DFT results

With LAK on r2SCAN geometries, we obtain for an O atom (bonded to 3 In and 1 Zn; 3.61 Å from the defect) at an O vacancy holding one H (charge +1; as H on metal; the missing O was bonded to 2 In, 1 Ga and 1 Zn; nearest metals Ga at 1.8 Å, Zn at 2.3 Å, In at 2.6 Å, In at 2.9 Å and In at 3.1 Å) in amorphous 3:1:1 indium-gallium-zinc oxide (remark: such values missed their lab check; a learned potential made the glass) a quadrupole coupling C_Q of ¹⁷O of 2.15 MHz.
With LAK on r2SCAN geometries, we obtain for an O atom (bonded to 2 Ga and 1 Zn; 2.48 Å from the defect) at interstitial H (charge -1; as H on metal; nearest metals Ga at 1.5 Å, Zn at 2.1 Å, Ga at 2.7 Å, Zn at 2.9 Å and Ga at 3.1 Å) in amorphous gallium zinc oxide with an atomic Ga:Zn ratio of 1:1 (remark: such values missed their lab check; a learned potential made the glass; usually not the lowest form at this charge; includes a lasting rearrangement of the glass) a quadrupole coupling C_Q of ¹⁷O of 4.87 MHz.
Calculations on an O atom (bonded to 3 In and 1 Zn at 2.01 to 2.36 Å) in amorphous In-Zn oxide (In:Zn = 5:1) (defect-free, quenched sample 5) with DFT (r2SCAN) (remark: such values missed their lab check; a learned potential made the glass) yield a quadrupole coupling C_Q of ¹⁷O of 1.66 MHz and a field-gradient asymmetry η of 0.87.
With HSE06 on r2SCAN geometries, we obtain for an O atom (bonded to 1 In and 3 Ga; 3.99 Å from the defect) at an O vacancy holding one H (charge +1; as H on metal; the missing O was bonded to 1 In and 2 Ga; nearest metals Ga at 1.8 Å, Ga at 1.9 Å, In at 2.1 Å, Ga at 3.0 Å and Ga at 3.3 Å) in amorphous In-Ga oxide (In:Ga = 1:2) (remark: such values missed their lab check; a learned potential made the glass) a quadrupole coupling C_Q of ¹⁷O of 2.29 MHz.